Simulation summary

compound & symmetry & case & functional & remark & result \\
\hline
CdMgO$_4$Zn$_2$ & R3m, rhombohedral & - & PBEsol & without LO-TO splitting & highest Γ-point phonon frequency 596 1/cm \\
GaMn$_6$Pb$_5$Zr & P-6m2, hexagonal & - & vdW-DF-cx & not the ground state & density of states within about 0.4 eV of the Fermi energy 0.655 states/eV per atom; spin polarisation near the Fermi level -6.97 %; largest local magnetic moment (spin contribution) 2.359 μB \\
Cl$_4$MgMn & P2/m, monoclinic & - & LDA & - & calculated bandgap energy 1.31 eV \\
HOScSe & P2$_1$/m, monoclinic & - & PBEsol & - & minimum optical phonon frequency ω$_{min}$ at the Γ point (imaginary modes negative) 96.18 1/cm; average high-frequency dielectric constant 7.265; static refractive index n(0) averaged over directions 2.695 \\
PdSb$_3$Sr & I4mm, tetragonal & - & HSE06 & - & density of states within about 0.2 eV of the Fermi energy 0.326 states/eV per atom \\
barium iron tantalate (Ba$_2$FeTaO$_6$) & P4/mmm, tetragonal & with the lattice vectors of Sr$_2$FeTaO$_6$ & r²SCAN & - & density of states within about 0.2 eV of the Fermi energy 0.153 states/eV per atom; spin polarisation near the Fermi level -64.21 % \\
Rb2SrSn2S4 & C2/m & +1% biaxial strain in the (001) plane & PET-OMAD-S (machine-learned potential) & - & average volume per atom 29.9 A^3/atom \\
Mo$_2$NbRu$_3$ & P-6m2, hexagonal & - & RPA@r2SCAN & - & E$_{form}$ 0.08 eV per atom \\